Simulation summary

| Compound | Space group | Theory | Result |
|---|---|---|---|
| C16H22Ce2O14P4 | P-1 | r2SCAN+rVV10 | 24 component of the elastic stiffness tensor in Voigt notation -0.9 GPa; 25 component of the elastic stiffness tensor in Voigt notation -6.0 GPa; 26 component of the elastic stiffness tensor in Voigt notation 6.5 GPa; 34 component of the elastic stiffness tensor in Voigt notation 14.9 GPa; 35 component of the elastic stiffness tensor in Voigt notation -4.9 GPa; 36 component of the elastic stiffness tensor in Voigt notation 1.2 GPa |
| Pt8Zn | I4/mmm | r²SCAN | 11 component of the elastic stiffness tensor in Voigt notation 375 GPa; 12 component of the elastic stiffness tensor in Voigt notation 177 GPa; 13 component of the elastic stiffness tensor in Voigt notation 221 GPa; 33 component of the elastic stiffness tensor in Voigt notation 331 GPa; 44 component of the elastic stiffness tensor in Voigt notation 97.0 GPa; 66 component of the elastic stiffness tensor in Voigt notation 58.5 GPa |